DFT results

single Pb atom on free-standing monolayer 1H-MoSe2 with a V_MoSe3 vacancy complex (one Mo and three neighbouring Se, cut from the upper face), as adsorbed, incident from above
functional: r²SCAN+rVV10
Bader charge of Pb: 0.56 e
Hirshfeld spin moment of Pb: 0.18 μB
M_tot: 2 μB
closest Pb–Mo distance: 2.99 Å